compound  case  functional  remark  result
gas-phase dissociative ionization e⁻ + SiH3(dmae) → SiH3⁺ + dmae + 2 e⁻  dmae: 2-dimethylaminoethoxo  CCSD(T)//ωB97X-D3(BJ)  not checked against measurements  thermochemical threshold energy at 0 K 12.89 eV
N₂H₄ on freestanding 1L-MoS₂  coverage 0.72 per nm², intact  RPBE-D3//r2SCAN+rVV10  not checked against measurements  adsorption energy (negative if bound) -0.26 eV
excess oxygen atom in a-Ta₅₀C₂₅N₂₅  mean over cells, without zero-point energy  RPBE on rescaled r2SCAN geometries  not checked against measurements; a saddle's energy may be too low, if the glass itself settled; for H in metallic glasses such barriers are mostly above the measured ones; a learned potential made the glass  activation energy of permeation (per atom, from triplet O2 gas) -0.98 eV
reaction [In(H₂O)₆]³⁺ + C₃H₃NS ⇌ [In(C₃H₃NS)(H₂O)₅]³⁺ + H₂O in aqueous solution  ligand, in any protonation state: thiazole  PBE0-D3(BJ)/SMD//B3LYP-D4 with no outer waters  the same calculation in ωB97M-V/SMD missed its lab check; the method's mean absolute error on like measurements is 8.8 log units  log10 of the binding constant at 25 °C 2.5
amorphous InGaZnO₄ with a low mass density of 4.75 g cm⁻³  Zn atom (bonded to 3 O; 2.83 Å from the defect) at an O vacancy (charge +2; the missing O was bonded to 1 In and 2 Zn; nearest metals In at 2.3 Å, Zn at 2.5 Å, Zn at 2.8 Å, Ga at 3.2 Å and Ga at 3.4 Å)  HSE06 on r2SCAN geometries  such values missed their lab check; a learned potential made the glass; the sign means little, as η is near 1  quadrupole coupling C_Q of ⁶⁷Zn 46.2 MHz
pristine W(110)  reaction [C4H11O3Si]* + Mo(CO)6 → [C4H11O3Si]Mo(CO)5* + CO at a full inhibitor layer of butyltrihydroxysilane (bound by Si(nBu)(OH)3 → SiC4H11O3* + ½ H2; 5.4 per nm²), less one molecule per cell,, 1.48 nm² cell, gas at 10 Pa  transition-state theory on r2SCAN+rVV10  not checked against measurements; from a constrained structure, not a true saddle; the reference layer relaxed to a lower form; the separated products may be too high; the top may be a constrained point on the way into the layer; with estimated vibrations  log10 of the net rate per site in s⁻¹, ignoring competing reactions (150 °C) -27.7; log10 of the net rate per site in s⁻¹, ignoring competing reactions (250 °C) -22.9; log10 of the net rate per site in s⁻¹, ignoring competing reactions (350 °C) -19.6
zinc blende AlN with O on 12.5% of the anion sites and compensating vacancies on 4.17% of the cation sites  stress-free, Al46N42O6 cell  PBEsol  not checked against measurements  lattice constant a 4.370 Å
entrance complex for the TiCl₃ + SiH₃Cl abstraction channel of the gas-phase TiCl₄ + SiH₃ reaction  doublet  PBE0-D3(BJ)//ωB97X-D3(BJ)  not checked against measurements  enthalpy at 298 K relative to the separated reactants -5.1 kJ/mol